First-principles data

compound	space group	functional	remark	magnetic moment per atom [Bohr magnetons per atom]
AgCu$_{2}$PSe$_{4}$	P-42m	HSE06 hybrid DFT	-	0.00
BaIn$_{4}$Se$_{7}$	Pmn2$_{1}$	r²SCAN+rVV10	-	0.00
Cd$_{2}$Si$_{2}$As$_{3}$P	C2	r2SCAN meta-GGA	-	0.00
Cu$_{3}$FeSe$_{4}$	P-43m	r2SCAN meta-GGA	-	0.38
PaCu$_{2}$Ga$_{2}$	P4/nmm	r²SCAN-L	-	0.00
α-lithium iridate	-	r2SCAN meta-GGA	-	0.00
Ni$_{2}$Ir$_{13}$	P-1	r2SCAN meta-GGA	the magnetic order is undecided	0.12
SiTeS	C2/m	r²SCAN+rVV10	-	0.00
Sb$_{3}$AsTe$_{6}$	Cm	r²SCAN+D4	-	0.00
palladium selenite	C2/m	r²SCAN+rVV10	-	0.00
Cd4SeS3	Pmn21	r²SCAN+rVV10	-	0.00
Pt$_{8}$Ga	I4/mmm	r2SCAN meta-GGA	-	0.00
Zr$_{5}$TiN$_{6}$	Cmcm	r2SCAN meta-GGA	-	0.00
La$_{3}$AsTe$_{3}$	P2$_{1}$/m	r²SCAN+rVV10	-	0.00
BiBO3	P21/c	HSE06+D3	-	0.00
Ge$_{11}$SiN$_{16}$	Pm	r²SCANh	-	0.00
Pd$_{4}$ZnAl$_{3}$	R-3m	r2SCAN meta-GGA	-	0.00
CuAl$_{3}$P$_{2}$Se$_{2}$	P-4m2	HSE06 hybrid DFT	-	0.00
Nb$_{2}$W$_{5}$	R-3m	r2SCAN meta-GGA	-	0.00
CdBeGe2N4	I-4	r2SCAN meta-GGA	-	0.00
BaAl$_{4}$O$_{7}$	Pnma	r2SCAN meta-GGA	-	0.00
Zr2CrFe3	Amm2	r2SCAN meta-GGA	-	0.91
Ca7PbHf12O32	Cm	r2SCAN meta-GGA	-	0.00
Gd2S3-type scandium oxide	-	r2SCAN meta-GGA	-	0.00
Mg$_{2}$CdO$_{3}$	P-3m1	r2SCAN meta-GGA	-	0.00
B4 magnesium sulfide	-	r2SCAN meta-GGA	-	0.00
KLiSi$_{2}$O$_{5}$	P2$_{1}$	r2SCAN meta-GGA	-	0.00
PbPtTe	P213	r²SCAN+rVV10	-	0.00
CaAs$_{3}$	C2/m	HSE06 hybrid DFT	-	0.00
Bi$_{2}$SeS$_{2}$	Pnma	HSE06 hybrid DFT	-	0.00
LaPt2Si2	P4/nmm	r²SCAN+rVV10	-	0.00
KPd$_{3}$O$_{4}$	Pm-3n	r2SCAN meta-GGA	-	0.00